Calculated properties

Within DFT-r2SCAN, substitutional Mn on the Al sublattice at the Σ7 (321)/[-111] STGB in CsCl-type RuAl (solute on the roomiest Al site, 1.00 nm² of boundary per solute atom) (remark: not checked against measurements) is found to have a segregation energy from a substitutional site in bulk RuAl (negative if bound) of 0.07 eV.
Sc on Al's site next to interstitial N in wurtzite AlN (P63mc) (charge 0, spin 1/2, about Cs symmetry, nucleus: Al with 4 N at 1.87 to 1.90 Å, 4.57 Å from the atom with the most spin, mean of 2 alike) was studied in DFT-HSE06, where its quadrupole coupling eQVzz/h of ²⁷Al equals -2.23 MHz, its field-gradient asymmetry η equals 0.81, its net spin on the atom (in its Voronoi cell) equals 0.002 electrons and its net p spin on the atom (in its PAW sphere) equals 0.001 electrons.
The band of the Hf-Cl stretch of Cl bonded to Hf (mixed with the Hf-O stretch of O bonded to Hf and three Zr; one mode per cell) at the reacting site after the step O-H* + O-HfCl3* → (O)2HfCl2* + HCl (earlier: HfCl4 binds at O-H and loses Cl as HCl) on hydroxylated monoclinic ZrO2(-111), with 4.5 bridging OH per nm² (1.3 nm² cell) was studied in DFT-PBEsol (remark: the product may have lower forms), where its mean length of the stretching bonds equals 2.356 Å.
the reaction Al(MeCp)Cl* → Al(MeCp)* + Cl* on Al-terminated D023-ZrAl3(110) was studied in harmonic transition-state theory on r2SCAN+rVV10//rev-vdW-DF2 (remark: the same calculation in rev-vdW-DF2 missed its lab check on barriers), where its log10 of the forward rate constant in s⁻¹ (200 °C) equals 11.3, its log10 of the forward rate constant in s⁻¹ (300 °C) equals 11.6, its log10 of the forward rate constant in s⁻¹ (400 °C) equals 11.8 and its log10 of the backward rate constant in s⁻¹ (300 °C, per site at unit coverages) equals 10.6.
The band of the bend of OH bonded to Ga and In (the lower in wavenumber of 2 such; one mode per cell) at the reacting site after the step O-H* + TiCl4 → O-TiCl3* + HCl on amorphous InGaZnO4 with 6.9 OH per nm² (1.2 nm² cell) was studied in r2SCAN+rVV10 (remark: such values missed their lab check in r2SCAN+rVV10; one small patch, and a learned potential made the glass; the product may have lower forms), where its harmonic wavenumber equals 588 cm-1 and its harmonic wavenumber with D in place of H equals 432 cm-1.
Within ωB97M-V//r2SCAN+rVV10, the reaction GaCl3* + NMe3(g) → GaCl3(NMe3)* at a top Ga atom (originally bonded to 3 O) on bare beta-Ga2O3(010) (surface unit cell of 1.37 nm²) (remark: not checked against measurements; a state may be metastable; the surface is metastable, as it has a lower form) is found to have a reaction energy of the ligand's uptake of -0.94 eV.
the aqueous cleavage of the Si-O bond of Si(OH)3-OTi(OH)3 (a cluster model of a silicate of Ti) by acid hydrolysis with H3O⁺ (3 further explicit waters, etchant at 1 mol/L, an alternative to the lowest path found, associative path) was studied in PBE0-D3(BJ)/SMD//B3LYP-D4 (remark: this method missed its lab check; the metal has fewer neighbors than in many solids, so may react far more easily than its film; the metal may hold too few waters; forms with a further bridge, which can be much lower, were left out), where its Gibbs energy barrier at 25 °C (largest rise from the reactants or any minimum reached first) equals 59.7 kJ/mol.
Vanadium (V, which isn't a vacancy) on Li's site in ferroelectric LiNbO3 (R3c) was studied in DFT-HSE06, where its distance from the V atom to its nearest neighbour, O (charge +1) equals 2.10 Å, its displacement of the V atom from the lattice site (charge +1) equals 0.19 Å, its distance from the V atom to its nearest neighbour, O (charge -1) equals 2.09 Å, its displacement of the V atom from the lattice site (charge -1) equals 0.25 Å, its distance from the V atom to its nearest neighbour, O (charge -2) equals 2.08 Å and its displacement of the V atom from the lattice site (charge -2) equals 0.30 Å.
Within r2SCAN on HSE06 geometries, a S substitutional on O paired with a Sn substitutional on Si in quartz (SiO2) (P3221) (charge +1, spin 1/2, about C1 symmetry, nucleus: O with 1 Si at 1.62 Å and 1 Sn at 1.91 Å, 3.04 Å from the atom with the most spin) is found to have a quadrupole coupling eQVzz/h of ¹⁷O of -5.50 MHz and a net spin on the atom (in its Voronoi cell) of 0.038 electrons.
Vacancy-mediated migration of Au in hexagonal MoP (P-6m2) (substitutional on the Mo site, paired with V_Mo) was studied in DFT-r2SCAN (remark: a structure wasn't relaxed in its final electronic state), where its Bader charge of Au (in the lowest state) equals -0.14 e, its magnetic moment of Au (in the lowest state) equals 0 μB, its relaxation volume (in the lowest state) equals 5.2 Å³, its shortest Au-P distance (in the lowest state) equals 2.34 Å and its shortest Au-Mo distance (in the lowest state) equals 2.89 Å.
An H atom (neighbours In at 1.72 Å (which has 3 O), In at 2.25 Å (5 O); nearest O at 2.40 and 2.46 Å) at interstitial H (charge -1; as H on metal; nearest metals In at 1.7 Å, In at 2.3 Å, Ga at 3.0 Å, In at 3.1 Å and Ga at 3.1 Å) in non-crystalline In-Ga oxide of metal composition In:Ga = 1:2 was studied in LAK on r2SCAN geometries (remark: such values missed their lab check, which had only other elements; a learned potential made the glass; usually not the lowest form at this charge), where its quadrupole coupling C_Q of ²H equals 0.064 MHz and its field-gradient asymmetry η equals 0.26.
Within DFT-PBEsol, boundary diffusion of Sn in hcp Ru along the (11-22)[1-100] symmetric tilt boundary (remark: the same calculation in r2SCAN missed its lab check) is found to have a migration barrier of the pair of substitutional Sn and a vacancy on Ru sites (along [1-100]) of 2.37 eV and a migration barrier of the pair of substitutional Sn and a vacancy on Ru sites (along [11-2-3]) of 1.91 eV.
Vacancy-mediated migration of Ir in cubic Nb (Im-3m) (substitutional on the Nb site, paired with V_Nb) was studied in RPBE on r2SCAN geometries (remark: the same calculation in r2SCAN missed its lab check on differences between solutes), where its activation energy of diffusion with equilibrium vacancies equals 4.15 eV and its activation energy of diffusion at a fixed vacancy concentration equals 1.54 eV.
Hf at an W site in a-Ni55W45 (mean of the per-site values) was studied in DFT-r2SCAN (remark: a learned potential made the glass), where its Bader charge of Hf equals 1.49 e, its Bader volume of Hf equals 12.9 Å³, its magnetic moment of Hf equals 0 μB and its distance from Hf to its nearest atom equals 2.53 Å.
Within RPBE on r2SCAN geometries, vacancy-mediated migration of Os in cubic NiAl (Pm-3m) (substitutional on the Ni site, paired with V_Ni) (remark: not checked against measurements) is found to have a solute-vacancy binding energy (positive if they attract) of 0.04 eV.
Within r2SCAN with a full core hole, an O atom (neighbours Zn at 1.89 Å (which has 4 O), Zn at 1.94 Å (4 O), Zn at 1.95 Å (4 O)) in amorphous In-Ga-Zn oxide (In:Ga:Zn = 1:1:4) (defect-free, quenched sample 6, 1 eV broadening, energy scale calibrated to ZnO's measured peak) (remark: not checked against measurements; a learned potential made the glass) is found to have a peak cross-section of the O K-edge absorption (1st of 4 peaks) of 1.11 Mb, a peak cross-section of the O K-edge absorption (2nd of 4 peaks) of 0.76 Mb, a peak cross-section of the O K-edge absorption (3rd of 4 peaks) of 0.51 Mb and a peak cross-section of the O K-edge absorption (4th of 4 peaks) of 0.46 Mb.
Within HISS + transition-state theory with r2SCAN prefactors, hydrogen interstitial defect in amorphous In-Al-Zn oxide of metal composition In:Al:Zn = 3:1:2 (sample #2, 154 atoms) (remark: a learned potential made the glass; the activation energy is too high, to judge by measurements on In-Ga-Zn oxides) is found to have an activation energy of the defect's diffusivity (charge +1, 100 to 400 °C) of 1.41 eV and a log10 of the diffusivity's Arrhenius prefactor in cm²/s (charge +1, 100 to 400 °C) of -1.0.
Within DFT-PBEsol, substitutional Co on the Al site at the Σ3 (112)[1-10] symmetric tilt grain boundary of CsCl-type RhAl (A = 0.87 nm² per solute) (remark: not checked against measurements) is found to have a Rice-Wang change in the work of separation per solute atom (negative if embrittling) (solute at its most stable site on either fracture surface) of 0.40 eV.
An O atom (bonded to 4 In; 3.90 Å from the defect) at an O vacancy with one H 3.6 Å away (charge -1; as H on metal; the missing O was bonded to 3 In and 1 Zn; the metals nearest to the vacant site are In at 1.7 Å, In at 2.0 Å, In at 2.3 Å, In at 3.5 Å and In at 3.9 Å) in amorphous In-Ga-Zn oxide (In:Ga:Zn = 10:1:1) was studied in DFT-r2SCAN (remark: such values missed their lab check; a learned potential made the glass; it may ionize in a larger cell; metals trap two of the electrons, and in HSE06 such forms are almost never as stable as charge +1), where its quadrupole coupling C_Q of ¹⁷O equals 1.62 MHz and its field-gradient asymmetry η equals 0.83.
OH on an otherwise clean Re(0001) surface (adsorbed without dissociation, 0.95/nm²) was studied in rev-vdW-DF2 (remark: the same calculation in r2SCAN+rVV10 missed its lab check), where its adsorption energy (negative if bound) equals -3.90 eV.
Within r2SCAN + T-matrix and Boltzmann transport, a substitutional Cr impurity in diamond (C) (q = +1, 1 unpaired spin, defect density 1e20 cm⁻³, without phonon-carrier scattering) (remark: this method missed its lab check on dopants that give free carriers; leaves out scattering by the defect's spin or reorientation; rough, as its electronic state depends on the k-points; sensitive to a small gap between the defect's levels) is found to have a lattice thermal conductivity at 300 K (with only the defect's mass change) of 698 W/(m K) and a lattice thermal conductivity at 300 K (with only the defect's force-constant change) of 542 W/(m K).
A Nb substitutional on In in cubic InAl3P4 (P-43m) (ordered phase of the alloy) was studied in DD-RSH-CAM, where its highest stable charge equals 2 e.
Within RPBE//r2SCAN+rVV10, the etch step *AsH2 + *AsH → *As + AsH3(g) (AsH3 forming from AsH2 and a neighbouring AsH; once the site has reacted with 3 HCl) on uncovered In0.5Ga0.5As (110) crystal face (1.46 nm² supercell) (remark: not checked against measurements; a higher saddle may lie on the way; the alloy is an ordered stand-in; the initial surface may have a lower form; the product's form varies between like surfaces; the saddle covers only a later part of the step; the saddle covers only part of the step) is found to have a reverse barrier (from the adsorbed products) of 0.57 eV.
Within r2SCAN+rVV10, a single Mg adatom on the Cu(110) surface (remark: this method missed its lab check on barriers; a lower route may have been missed) is found to have a barrier for exchange with a surface atom of 0.326 eV.
Within PBEsol on r2SCAN geometries, Au impurity in orthorhombic Mo2C (Pbcn) (rich limits from the elemental reference phases or the onset of spontaneous vacancy formation, neglecting secondary compound phases) (remark: the same calculation in r2SCAN missed its lab check) is found to have an equilibrium activation energy of diffusion by Mo vacancies, from its most stable site (Mo-rich) of 5.40 eV and an equilibrium activation energy of diffusion by Mo vacancies, from its most stable site (C-rich) of 5.10 eV.
Within r2SCAN+rVV10, a short-circuited V(001)/KNbO3(001)/V(001) capacitor with a tetragonal P4mm film (16 cation planes thick, ending in NbO2 below and KO above, bcc V strained to fit the film, abrupt single-domain model, polarized away from the top interface, reached by spontaneous reversal from the opposite polarity) (remark: not checked against measurements) is found to have a mean out-of-plane polar cation-anion offset in the bulk of 0.14 Å.
hydroxylated rutile SnO2(110), with 4.7 terminal OH and 4.7 bridging OH per nm², after replacing 0.8 OH per nm² by Br (1.29 nm² cell) was studied in HSE06//r2SCAN+rVV10 (remark: sensitive to the slab's thickness), where its shift of the vacuum level from the unmodified surface (against the potential deep in the slab) equals 0.18 eV.
The reaction HF(g) → HF(surface, split or whole) on H-saturated Ge(111) (one H bonded to each top Ge atom) after 0.8 HF per nm² have been adsorbed (surface unit cell of 1.25 nm²) was studied in HSE06//r2SCAN+rVV10 (remark: r2SCAN+rVV10 missed its lab check on metals; a rebuilt layer, which a real surface needn't reach), where its mean reaction energy (from zero up to this coverage) equals 0.48 eV.
Within PW6B95-D3(BJ)//ωB97X-D3(BJ), the gas-phase ligand exchange Ir(acac)(CO)2 + AlH(CH3)2 → IrH(CO)2 + Al(acac)(CH3)2 (acac: acetylacetonate) (remark: not checked against measurements; a lower saddle may exist) is found to have a transition-state enthalpy at 298 K (relative to the separated reactants, singlet path, step 1 of 2) of -56.2 kJ/mol.
The reaction O(surface) + Br2(g) → 2 Br(surface) + 1/2 O2(g) on Br-substituted α-Al2O3(1-102) (initially bare, 6.6 O replaced per nm², 2 Br per replaced O) (surface unit cell of 1.22 nm²) was studied in RPBE//r2SCAN+rVV10 (remark: not checked against measurements; a rebuilt layer, which a real surface needn't reach), where its mean reaction energy (from zero up to this coverage) equals 1.10 eV.
A C atom (in C6H7; bonded to 3 C, and to Al of the surface) of reacted Pt(MeCp)Me3 (split into C3H9Pt (on Al) and C6H7 (on Al)) on adsorbate-free Al (111) facet (adsorbed at a surface density of 0.91 × 10¹⁴ per cm²) was studied in r2SCAN ΔSCF on r2SCAN+rVV10 geometries (remark: not checked against measurements; other products may be lower; a charge-transfer final state, so the main line may lie higher), where its core-level C 1s binding-energy shift (relative to C bonded to 3 C and Pt in gaseous Pt(MeCp)Me3, after adding the adsorbate-free surface's work function) equals -1.32 eV and its final-state (screening) part of the C 1s shift (relative to C bonded to 3 C and Pt in gaseous Pt(MeCp)Me3, after adding the adsorbate-free surface's work function) equals -1.73 eV.
The reaction O-H* + Ga(NMe2)3 → O-Ga(NMe2)2* + HNMe2 (first ligand exchange) on hexagonal wurtzite ZnO(0001) surface hydroxylated with 5.6 bridge-bonded OH per nm² (surface cell area 1.08 nm²) was studied in RPBE//r2SCAN+rVV10 (remark: not checked against measurements; a more strongly bound state lies off this path; the polar slab has an unscreened field), where its adsorption energy before reaction (negative if bound) equals -0.41 eV.